Calculated properties

| Crystal | Case | Functional | Remark | Zn 1s BE shift (initial state only) vs. mean Zn BE of the defect-free film [eV] | Zn 1s binding energy shift in the initial-state approximation, relative to the same atom without the defect [eV] |
|---|---|---|---|---|---|
| glassy InGaZnO4 | Zn atom (bonded to 4 O; 3.13 Å from the defect) at interstitial H (charge -1; as a hydroxyl; nearest metals Ga at 2.4 Å, Ga at 2.4 Å, Zn at 2.6 Å, Zn at 3.1 Å and Zn at 3.1 Å) | r2SCAN | not checked against measurements; a learned potential made the glass; metals trap two of the electrons, and in HSE06 such forms are almost never as stable as charge +1; includes a lasting rearrangement of the glass; without the cell's charged background, about 0.2 eV higher per unit of positive charge; with the core hole its sign may differ | -0.03 | 0.05 |